| Crystal | Symmetry | Theory | Remark | E − E(P31c) [meV/atom] |
|---|---|---|---|---|
| β-Si3N4 | P63/m | revPBE+D3(BJ) | doubtful: it includes the strain energy of another functional's geometry | -5.78 |